Calculated properties

crystal, system, functional, remark, "ΔEf, charge state -1 [eV]", "ΔEf, charge state -2 [eV]"
interstitial O near the interface of amorphous La2O3 on amorphous SiO2, "1.8 Å into the amorphous La2O3 from interface 1, bonded to 4 La at charge +2, bonded to 4 La at charge -2, Fermi level at the VBM of amorphous La2O3, against O2 molecules", HSE, one site in one model; includes a wider rearrangement of the stack; the defect moves or rebonds away from this site; not converged with the cell's size; not checked against measurements, 2.07, 3.19